Computed values

[B3LYP-D4/C-PCM] first transition state in the aqueous cleavage of the Sn-O bond of Sn(OH)3-OSi(OH)3 (a cluster model of a silicate of Sn) by HF with H3O⁺, 3 further explicit waters, etchant at 1 mol/L, its parts already together, a path on which the metal first binds the new group; at this point: Sn-F forms: Sn–O(leaving group) distance = 1.976 Å, magnitude of the imaginary wavenumber = 133 cm^-1, Sn···F distance for the bond being formed = 2.670 Å, bond angle between the attacking and departing groups = 83 degrees
[rev-vdW-DF2] CH3C(C)NC(CH3)NC(CH2)CH2 on Cu(111): shortest adsorbate-to-substrate C–Cu bond distance = 1.91 Å, shortest adsorbate-to-substrate N–Cu bond distance = 1.99 Å, longest carbon-carbon bond length in the adsorbate = 1.51 Å, length of the longest C-N bond within the adsorbed species = 1.41 Å
[RPBE + Boltzmann transport with electron-phonon scattering] CsCl-type HfOs (remark: the same calculation in r2SCAN missed its lab check): phonon-limited electrical resistivity at 295 K = 4.27 μΩ·cm, electron mean free path λ at 295 K, from the ρλ product and the phonon-limited resistivity = 63.8 nm
[HSE06 on r²SCAN geometries] amorphous phase of In-Ga-Zn-O with 2:1:2 cation stoichiometry, O atom (bonded to 1 In, 1 Ga and 2 Zn at 1.87 to 2.16 Å), pristine structure from quench run 2 (remark: such values missed their lab check; a learned potential made the glass; the sign means little, as η is near 1): C_Q(¹⁷O) = 2.66 MHz
[DFT-HSE06] 4H-SiC, Mo substitutional on C (MoC), substitutional site 2b, coordination number 4 with Si ligands, mean bond length at the site 1.88 Å: most positive thermodynamically stable charge state = 3 e, minimum stable charge state = -1 e
[r²SCAN+rVV10] tetragonal polymorph of ZrO2 (P42/nmc), in-plane cell vectors of the polar phase's (101) plane scaled by -2% biaxial strain, own orientation of lowest energy (remark: this method missed its lab check): mean static k value at fixed strain = 38.2, static relative permittivity perpendicular to the film plane, strain held fixed, 4-fold axis inclined about 45° to the normal = 38.2, smallest principal component of the clamped static dielectric tensor = 17.9, intermediate principal low-frequency dielectric constant at constant strain, ionic plus electronic = 43.6, largest principal static dielectric constant at fixed strain = 53.3
[PBEsol (partly with r²SCAN force constants) + T-matrix and Boltzmann transport] zinc-blende GaP (F-43m), Y on Ga's site, neutral (remark: the same calculation in r2SCAN missed its lab check; from a small supercell, whose images affect the defect strongly): critical defect concentration for a 10% drop in κL at room temperature = 9e+17 per cm³, critical defect concentration for a 50% drop in κL at room temperature = 2.3e+19 per cm³
[r²SCAN-D4//ωB97X-D3(BJ)] gas-phase ion-pair formation e⁻ + WCl5(NHMe) → WCl5⁻ + NHMe⁺ (rearranged) + e⁻ (remark: not checked against measurements): thermodynamic threshold (T = 0 K) = 5.39 eV
[DFT-HSE06] F at an interstitial site in a-In2O3, site where it relaxes to a fluoride ion in charge state -1, F coordinated to two In atoms at 2.11 and 2.28 Å, EF at the CBM, relative to ½F2 (remark: a learned potential made the glass; not checked against measurements; one site in one model): E_form, charge state -1 = -2.28 eV
[r²SCAN+rVV10] wz-AlN with a cation-site Sc concentration of 25%, film orientation (0001), -3% biaxial strain, Al36Sc12N48 simulation cell, one quasi-random structure: theoretical density = 3.477 g cm⁻³, effective polar phonon wavenumber perpendicular to c = 657 cm^-1, effective polar-mode frequency along the c-axis = 578 cm^-1
[harmonic transition-state theory on RPBE//rev-vdW-DF2] reaction Si2* → 2 Si* on Si-terminated CoSi2(111): base-10 logarithm of the forward reaction rate constant in s⁻¹ at 200 °C = 10.3, base-10 logarithm of the forward reaction rate constant in s⁻¹ at 300 °C = 10.7, base-10 logarithm of the forward reaction rate constant in s⁻¹ at 400 °C = 11.0, log10 of the reverse rate coefficient in s⁻¹ per surface site at 300 °C, for unit coverages of the reacting species = 6.0
[transition-state theory on r²SCAN+rVV10] amorphous HfO2 film surface with an areal OH density of 6.7/nm², (cyclopentadienyl)tris(dimethylamido)hafnium adsorbed on a full inhibitor layer of 3-hexyne (bound by hexyne + H* → C6H11*; 2.5 per nm²), less one molecule per cell,, supercell area of 1.19 nm² (remark: not checked against measurements; one patch of a glass that a learned potential made; with estimated vibrations): Arrhenius E_des for intact molecular desorption at 250 °C = 0.97 eV, log10 of the attempt frequency for molecular desorption in s⁻¹ at 250 °C = 19.1, log10 of the molecular desorption rate constant in s⁻¹ at 150 °C = 7.6, log10 of the molecular desorption rate constant in s⁻¹ at 250 °C = 9.8, log10 of the molecular desorption rate constant in s⁻¹ at 350 °C = 11.3
[PBEsol on HSE06 geometries] c-Si, Ga–vacancy pair (VSi–GaSi), charge 0, spin 1/2, about Cs symmetry, nucleus: Si with 4 Si at 2.35 to 2.37 Å, 5.95 Å from the atom with the most spin, mean of 2 alike: net unpaired spin inside the atomic Voronoi polyhedron = 0.024 electrons
[DFT-r2SCAN] Ni-Al compound NiAl (Pm-3m), freestanding 3.06-nm-thick (111)-oriented thin film, 37 atomic layers thick, Al-terminated top and bottom, current in the [10-1] direction at 300 K, site-projected within atomic spheres: fraction of the ballistic conductance carried by layer 1 from the top (Al) = 0.7 %, fraction of the ballistic conductance carried by layer 2 from the top (Ni) = 3.8 %, fraction of the ballistic conductance carried by layer 3 from the top (Al) = 0.5 %, fraction of the ballistic conductance carried by layer 4 from the top (Ni) = 5.4 %, fraction of the ballistic conductance carried by layer 5 from the top (Al) = 0.4 %, fraction of the ballistic conductance carried by layer 6 from the top (Ni) = 5.6 %
[RPBE on r²SCAN geometries] Ta2N (P-31m), interstitial Ti (remark: not checked against measurements; a lower, disordered structure isn't counted): solution energy of Ti relative to bulk Ti = 6.75 eV
[HISS] complex of one oxygen vacancy and 2 additional fluorine atoms near the boundary between an amorphous Al2O3 film and bixbyite-phase In2O3(001), depth into In2O3 (bixbyite) from interface 1: 2.4 Å (remark: one site in one model; not checked against measurements): reaction energy ΔE for passivation with a reservoir of F2 molecules and the Fermi level in the middle of the bixbyite In2O3 band gap (exothermic if ΔE < 0) = -4.99 eV, passivation reaction energy (negative if exothermic) from 2 HF, releasing H2 (Fermi level at mid-gap of bixbyite In2O3) = 1.09 eV
[PW6B95-D3(BJ)//ωB97X-D3(BJ)] reactant complex of the gas-phase reaction Hf(CH3O)3Cp + cyclo[OSiH2OSiH2] → Hf(OSiH2OSiH2OCH3)(CH3O)2Cp, singlet; second reactant: a molecular model of a siloxane ring of two Si; surface modeled: silica (remark: not checked against measurements): enthalpy at 298 K with respect to the infinitely separated reactants = -60.6 kJ/mol
[DFT (LDA)] Pca2₁ Hf0.5Zr0.5O2 with 6.25% Al on cation sites, compensated by vacancies on 1.56% of O sites, film orientation (111), 0% biaxial strain, Hf15Zr15Al2O63 simulation cell, one quasi-random structure (remark: not checked against measurements): lattice parameter a = 5.178 Å, cell parameter b = 4.983 Å, unit-cell dimension along the c axis = 4.993 Å
[r²SCAN ΔSCF] amorphous-phase Ga2O3, Ga atom (neighbours O at 1.84, 1.86, 1.89 and 1.90 Å; nearest metal Ga at 3.18 Å), pristine structure from quench run 3 (remark: not checked against measurements; a learned potential made the glass): XPS chemical shift ΔEb of the Ga 2p level relative to its mean in the defect-free film = 0.03 eV
[ωB97M-V//ωB97X-D3(BJ)] gas-phase fragmentation of the CoOF⁻ anion to O⁻ and neutral CoF (remark: not checked against measurements; unsure, as CCSD(T) disagrees; a ground state's spin is unsure; spin-contaminated): dissociation energy at 0 K = 5.42 eV
[DFT-r2SCAN] Ti-Al compound TiAl3 (I4/mmm), Pd substitutional on Ti (PdTi), chemical-potential range limited by precipitation of the pure elements or by vacancies forming spontaneously, without other compounds as competing phases (remark: not checked against measurements): E_sol(Pd), Ti-rich, μ_Pd = E_bulk(Pd) = 0.46 eV, E_sol(Pd), Al-rich, μ_Pd = E_bulk(Pd) = -1.29 eV
[optB86b-vdW] 4-layer stack of WSi2N4 in AbBcBbA BcCaCcB CaAbAaC AbBcBbA stacking, stacking written from the bottom layer up, anion sites capitalized (remark: not checked against measurements): lattice parameter fixed to that of the isolated monolayer = 2.908 Å, Eb per interface = 27.57 meV/Å², electrostatic potential step Δφ across the slab (vacuum above minus below) = 424.8 mV, perpendicular 2D polarization P⊥ (positive from bottom to top) = 3.761 pC/m
[r²SCAN on r²SCAN+rVV10 geometries] Ir(111), with a quarter layer of O in fcc hollows (2×2), surface Ir atom (bonded to 9 Ir, and to Ga of the adsorbate; 1.2 Å below the adsorbate-free surface's top heavy atom; one of 2 alike) beside reacted GaEt3 (split into C2H5Ga (on Ir and O), C2H5 (on O) and C2H5 (on Ir)), coverage 0.98 per nm² (remark: other products may be lower): ground-state Bader charge of Ir = -0.21 e, Q_Bader of Ir (final state, incl. core-hole charge) = -0.36 e
[r²SCAN on r²SCAN+rVV10 geometries] W-site-doped 2H-WSe2 (P63/mmc) with an atomic ratio Nb/(W + Nb) of 4.17% (6.7×10²⁰ cm⁻³), bulk layered host at its undoped r2SCAN+rVV10 lattice constants, regularly spaced neutral dopants, without spin-orbit effects (remark: the same calculation in HSE06 missed its lab check; the sampled k-points may miss some valleys): optical effective mass of the undoped host with the same number of holes in a jellium background = 0.860 m_0, unscreened plasma energy of the undoped host at the same hole concentration with a jellium background = 1.04 eV
[HSE06 on r²SCAN geometries] amorphous phase of In-Ga-Zn-O with 10:1:1 cation stoichiometry, Zn atom (bonded to 5 O at 2.00 to 2.34 Å), pristine structure from quench run 3 (remark: such values missed their lab check; a learned potential made the glass): electric quadrupole interaction constant C_Q(⁶⁷Zn) = -8.5 MHz
[DFT-HSE06] wurtzite GaN (P63mc), Cu on Ga's site, in its lowest form at each charge (remark: not checked against measurements): ε(0/-1) − Ev = 1.03 eV, rate of change with pressure of ET − EV for the (0/-1) level = 8 meV/GPa, pressure coefficient of the energy separation from the (0/-1) level up to the CBM = 30 meV/GPa
[DFT-r2SCAN] P21/c phase of Hf0.5Zr0.5O2, in-plane lattice fixed to the polar phase's (001) plane at +3% biaxial strain, most stable orientation of this phase, one Hf16Zr16O64 special quasirandom structure (remark: not checked against measurements): computed energy band gap = 4.34 eV
[ωB97M-V/SMD//B3LYP-D4 with no outer waters] the aqueous conversion of [Si(C4H4O5)(OH)3]⁻ (trigonal bipyramidal, singlet, ligand bound by 1 alcohol O and 1 carboxyl O, protonated at carboxyl O) to [Si(C4H3O5)(OH)2]⁻ (square pyramidal, singlet, ligand bound by 1 alcohol O and 2 carboxyl O), balanced by liquid water; ligand, in any protonation state: L-malate (remark: not checked against measurements): standard free energy change ΔG° at 25 °C = 19.7 kJ/mol
[transition-state theory on PBE0-D3(BJ) on r²SCAN+rVV10 geometries] compacted SiO2 glass, one Cl2 molecule (remark: not checked against measurements; the glass is a bond-switching model; for the intact gas, which may also react with the glass; uncertain by an order of magnitude or more; a real film may be far more permeable; in some cells a lower path may be missing): base-10 logarithm of the dilute-gas permeability P in mol/(m s Pa) at 25 °C, median across 5 cells = -73.4, base-10 logarithm of the dilute-gas permeability P in mol/(m s Pa) at 200 °C, median across 5 cells = -52.4, base-10 logarithm of the dilute-gas permeability P in mol/(m s Pa) at 400 °C, median across 5 cells = -41.7, base-10 logarithm of the dilute-gas permeability P in mol/(m s Pa) at 900 °C, median across 5 cells = -30.8
[LAK on r²SCAN geometries] InGaZnO4 in a low-density amorphous state at 5.24 g/cm³, Zn atom (bonded to 4 O at 1.89 to 2.11 Å), pristine structure from quench run 6 (remark: such values missed their lab check; a learned potential made the glass; the sign means little, as η is near 1): electric quadrupole interaction constant C_Q(⁶⁷Zn) = 27.7 MHz
[HSE06 on r²SCAN geometries] amorphous phase of In-Ga-Zn-O with 2:3:1 cation stoichiometry, O atom (bonded to 2 Ga and 1 Zn; 2.98 Å from the defect) at interstitial H (charge -1; as H on metal; nearest metals Zn at 1.6 Å, Ga at 2.6 Å, Ga at 2.7 Å, Ga at 3.1 Å and Ga at 3.1 Å) (remark: such values missed their lab check; a learned potential made the glass; usually not the lowest form at this charge): C_Q(¹⁷O) = -4.08 MHz
[LAK on r²SCAN geometries] heavily Sn-doped 4H-SiC (P6_3mc) with 6.25% substitution on the C sublattice (3.0×10²¹ cm⁻³), ordered neutral h-site dopants, 4 Si neighbors, undoped-host lattice (r2SCAN), site sym. 3m, w/o SOC (remark: not checked against measurements; another form is close in energy, and other methods may prefer it; the doped cell is a semimetal): computed mean energy of the fourth-lowest impurity band in the gap (above the valence band edge) = 2.67 eV, computed bottom of the fourth-lowest impurity band in the gap (above the valence band edge) = 2.49 eV, computed top of the fourth-lowest impurity band in the gap (above the valence band edge) = 3.20 eV, filling of the fourth-lowest impurity band in the gap = 18 %, share on Sn of the fourth-lowest impurity band in the gap = 35 %, share on Sn's neighbors of the fourth-lowest impurity band in the gap = 24 %